r²SCAN + transition-state theory with a kT/h prefactor predicts that V_O near the SiO2/Si0.5Ge0.5(001) interface, Si0.5Ge0.5 strained to Si (0.9 Å into the Si0.5Ge0.5 from interface 1, total charge 0, reaction: Si-Si + HCl → Si-Cl + H-Si) (remark: one path at one site in one model; not checked against measurements) has a base-10 logarithm of the zero-point-corrected forward rate in s⁻¹ at 125 °C of 7.8, a base-10 logarithm of the zero-point-corrected forward rate in s⁻¹ at 400 °C of 10.1, a common logarithm of the zero-point-corrected back-reaction rate in s⁻¹ at 125 °C of -8.8 and a common logarithm of the zero-point-corrected back-reaction rate in s⁻¹ at 400 °C of 0.3.
HISS + transition-state theory with a kT/h prefactor predicts that a regular Si–O bond near the nitrided SiO2/Si(001) interface (0.9 Å into the amorphous SiO2 from interface 1, total charge 0, reaction: among the atoms of Si-O + H2O, a step that breaks O-H and forms Si-O and O-H) (remark: one path at one site in one model; a more direct path may be much lower; a higher saddle may be missing; the reactants have a lower arrangement; not checked against measurements) has a base-10 logarithm of the zero-point-corrected forward rate in s⁻¹ at 125 °C of -15.1 and a base-10 logarithm of the zero-point-corrected forward rate in s⁻¹ at 400 °C of -3.5.
r²SCAN+rVV10 + transition-state theory with a kT/h prefactor predicts that near-interface O vacancy in GeO2/Ge(001) (2.1 Å into the amorphous GeO2 from interface 1, total charge 0, reaction: Ge-Ge + HF → Ge-F + H-Ge) (remark: one path at one site in one model; the reactants have a lower arrangement; not checked against measurements) has a base-10 logarithm of the zero-point-corrected forward rate in s⁻¹ at 125 °C of -10.4 and a base-10 logarithm of the zero-point-corrected forward rate in s⁻¹ at 400 °C of -0.7.
RPBE + transition-state theory with a kT/h prefactor predicts that the arsenic dangling bond backed by one indium and two gallium atoms in the vicinity of the Al2O3/In0.5Ga0.5As(110) interface (1.0 Å into the In0.5Ga0.5As from interface 1, the upper (110) face of In0.5Ga0.5As against Al2O3, total charge 0, reaction: among the atoms of As• + HCl, a step that breaks As-Ga, Al-O, Al-O, Al-O, Al-Cl and O-H and forms As-Cl, Ga-O, Al-O, Al-H, O-Al, Al-O and Al-H) (remark: one path at one site in one model; a more direct path may be much lower; may include a change elsewhere in the stack; the reactants have a lower arrangement; not checked against measurements) has a base-10 logarithm of the zero-point-corrected forward rate in s⁻¹ at 125 °C of -7.2 and a base-10 logarithm of the zero-point-corrected forward rate in s⁻¹ at 400 °C of 1.2.